Calculated properties

PtGe32Si31 (P-43m), (110) surface / r2SCAN / γ_surf 1.3 J m-2
RbVO3 (Pbcm) / r2SCAN / hole polaron level above the VBM 1.64 eV / self-trapped hole (STH) binding energy 0.67 eV / STH level depth on oxygen 1.64 eV
Nb3VS6 (P6322) / r2SCAN / heat of formation -1.4 eV per atom
Eu4H9 (I4/mmm) / r2SCAN / shear modulus 38 GPa / elastic modulus 90 GPa